With r²SCAN+rVV10, we obtain for Sr2ZnSb2 (space group Cmc21) a shear modulus of 22.1 GPa, a Young's modulus of 55.6 GPa, a Poisson ratio of 0.26, a density of 5.06 g/cm³, a hydrostatic bulk modulus of 36.1 GPa and a universal anisotropy index of 1.0.
With r²SCAN+rVV10, we obtain for MgCr2S4 (space group P-3m1) a shear modulus of 36.8 GPa, a Young's modulus of 90.0 GPa, a Poisson ratio of 0.22, a density of 3.49 g/cm³, a hydrostatic bulk modulus of 47.3 GPa and a universal anisotropy index of 1.6.
With r²SCAN, we obtain for Zr6FeCu (space group I4/mmm) a shear modulus of 46.0 GPa, a Young's modulus of 121 GPa, a Poisson ratio of 0.31, a density of 6.95 g/cm³, a hydrostatic bulk modulus of 106 GPa and a universal anisotropy index of 0.23.
Calculations on Ca2AgZn (space group Amm2) with r²SCAN yield a shear modulus of 15.3 GPa, a Young's modulus of 40.2 GPa, a Poisson ratio of 0.32, a density of 3.96 g/cm³, a hydrostatic bulk modulus of 36.0 GPa and a universal anisotropy index of 0.58.
Calculations on ordered Ba0.5Sr1.5Zn (space group C2/m) with r²SCAN yield a shear modulus of 4.5 GPa, a Young's modulus of 12.0 GPa, a Poisson ratio of 0.35, a density of 3.45 g/cm³, a hydrostatic bulk modulus of 11.7 GPa and a universal anisotropy index of 2.1.
With r²SCAN+rVV10, we obtain for C5H6N2OS (space group P21/c) a shear modulus of 7.1 GPa, a Young's modulus of 18.6 GPa, a Poisson ratio of 0.32, a density of 1.59 g/cm³, a hydrostatic bulk modulus of 14.6 GPa and a universal anisotropy index of 6.2.
With r²SCAN, we obtain for ordered Ta0.2Nb0.8Mn (space group P4/mmm) a shear modulus of 110 GPa, a Young's modulus of 286 GPa, a Poisson ratio of 0.30, a density of 9.68 g/cm³, a hydrostatic bulk modulus of 236 GPa and a universal anisotropy index of 0.68.
Calculations on Fe3(O2)4(PO4)2 (space group P-1) with r²SCAN+U+rVV10 yield a shear modulus of 10.1 GPa, a Young's modulus of 26.0 GPa, a Poisson ratio of 0.29, a density of 2.81 g/cm³, a hydrostatic bulk modulus of 13.7 GPa and a universal anisotropy index of 5.1.
Calculations on Th2Au (space group I4/mcm) with r²SCAN yield a shear modulus of 24.5 GPa, a Young's modulus of 66.9 GPa, a Poisson ratio of 0.37, a density of 13.1 g/cm³, a hydrostatic bulk modulus of 81.9 GPa and a universal anisotropy index of 0.76.
Calculations on Ti3NiRh2Ga3 (space group P-62m) with r²SCAN yield a shear modulus of 82.9 GPa, a Young's modulus of 215 GPa, a Poisson ratio of 0.29, a density of 7.89 g/cm³, a hydrostatic bulk modulus of 172 GPa and a universal anisotropy index of 0.05.
With r²SCAN, we obtain for Zn3Rh3O8 (space group R-3m) a shear modulus of 60.9 GPa, a Young's modulus of 165 GPa, a Poisson ratio of 0.35, a density of 6.86 g/cm³, a hydrostatic bulk modulus of 188 GPa and a universal anisotropy index of 0.25.
With r²SCAN, we obtain for RhRuO4 (space group P21/c) a shear modulus of 105 GPa, a Young's modulus of 280 GPa, a Poisson ratio of 0.33, a density of 7.13 g/cm³, a hydrostatic bulk modulus of 264 GPa and a universal anisotropy index of 2.9.
Calculations on Ba4Nb2WO12 (space group R3m) with r²SCAN yield a shear modulus of 61.8 GPa, a Young's modulus of 158 GPa, a Poisson ratio of 0.28, a density of 6.78 g/cm³, a hydrostatic bulk modulus of 117 GPa and a universal anisotropy index of 0.49.
Calculations on EuRu2P2 (space group I4/mmm) with r²SCAN yield a shear modulus of 60.5 GPa, a Young's modulus of 148 GPa, a Poisson ratio of 0.23, a density of 7.92 g/cm³, a hydrostatic bulk modulus of 67.3 GPa and a universal anisotropy index of 2.8.
With r²SCAN, we obtain for Sc12Cu5In (space group Immm) a shear modulus of 37.2 GPa, a Young's modulus of 95.7 GPa, a Poisson ratio of 0.29, a density of 4.36 g/cm³, a hydrostatic bulk modulus of 74.6 GPa and a universal anisotropy index of 0.17.
With r²SCAN, we obtain for Ni3Pt2Al4 (space group C2/m) a shear modulus of 66.6 GPa, a Young's modulus of 179 GPa, a Poisson ratio of 0.34, a density of 9.68 g/cm³, a hydrostatic bulk modulus of 188 GPa and a universal anisotropy index of 1.9.
With r²SCAN, we obtain for Mg2PtGe (space group P63/mmc) a shear modulus of 55.4 GPa, a Young's modulus of 140 GPa, a Poisson ratio of 0.27, a density of 7.46 g/cm³, a hydrostatic bulk modulus of 96.8 GPa and a universal anisotropy index of 0.35.
With r²SCAN, we obtain for Y2TaRu3 (space group Cmmm) a shear modulus of 73.2 GPa, a Young's modulus of 190 GPa, a Poisson ratio of 0.30, a density of 10.1 g/cm³, a hydrostatic bulk modulus of 157 GPa and a universal anisotropy index of 0.39.
With r²SCAN+rVV10, we obtain for ordered PtTe1.5S0.5 (space group C2/m) a shear modulus of 17.4 GPa, a Young's modulus of 43.6 GPa, a Poisson ratio of 0.25, a density of 8.55 g/cm³, a hydrostatic bulk modulus of 14.8 GPa and a universal anisotropy index of 7.2.
In the lab, LaAgOS (P4/nmm) shows a density of 6.3 g/cm³ (directly measured, not from X-ray cell, measured density). Calculations on lanthanum silver oxysulfide (LaAgOS) (space group P4bm) with r²SCAN yield a shear modulus of 26.0 GPa, a Young's modulus of 70.1 GPa, a Poisson ratio of 0.35, a density of 6.44 g/cm³, a hydrostatic bulk modulus of 73.6 GPa and a universal anisotropy index of 2.3.
With r²SCAN, we obtain for ZrIrCuIn (space group F-43m) a shear modulus of 45.5 GPa, a Young's modulus of 125 GPa, a Poisson ratio of 0.37, a density of 11.3 g/cm³, a hydrostatic bulk modulus of 167 GPa and a universal anisotropy index of 1.8.
With r²SCAN+rVV10, we obtain for Zn(C2NF3)2(AsF6)2 (space group P21/c) a shear modulus of 6.8 GPa, a Young's modulus of 17.9 GPa, a Poisson ratio of 0.32, a density of 2.98 g/cm³, a hydrostatic bulk modulus of 14.8 GPa and a universal anisotropy index of 4.7.
With r²SCAN+rVV10, we obtain for La6GeAs2Te3 (space group C2/m) a shear modulus of 36.1 GPa, a Young's modulus of 91.2 GPa, a Poisson ratio of 0.26, a density of 6.26 g/cm³, a hydrostatic bulk modulus of 63.7 GPa and a universal anisotropy index of 1.6.
Calculations on Ti2Ir5Si (space group Pbam) with r²SCAN yield a shear modulus of 151 GPa, a Young's modulus of 388 GPa, a Poisson ratio of 0.28, a density of 16.1 g/cm³, a hydrostatic bulk modulus of 295 GPa and a universal anisotropy index of 0.21.